First-principles data

## K2Pb2Ge2O7 in P-3, no. 147, neutral vacancy on the O sublattice (2-fold site), cell size N_atoms = 26
HISS results
calculated max. energy gap near EF: 4.565 eV
calculated energy gap between occupied and unoccupied states: 4.565 eV

## BaScAu in P4/nmm, no. 129, Hf substituting for Sc, on 1 of 8 sublattice sites
DFT-r2SCAN results
lattice parameter along the a axis: 4.878 angstrom
unit-cell parameter c: 7.591 angstrom
avg. dopant–NN distance (4 neighbors): 2.747 angstrom
change in average atomic volume: -0.215 %

## NiPdPt6Ge4 in Pm
DFT-HSE06 results
calculated band gap: 0.00 eV

## Ca3AuIn3Ge2 in P31m, no. 157, neutral Au on the Ge site, 27-atom host supercell, chemical potentials taken from the elemental phases
DFT-HSE06 results
remark: doubtful: it includes the strain energy of another functional's geometry
defect formation enthalpy ΔHf: -0.30 eV